Si at the fcc Cu Σ13(510)[001] STGB, number of solute atoms per unit GB area = 1.02 nm⁻² by RPBE (remark: the same calculation in r2SCAN missed its lab check) => segregation energy at the most favorable segregation site, referenced to the lowest-energy bulk Cu site (negative means segregation is favorable) -0.31 eV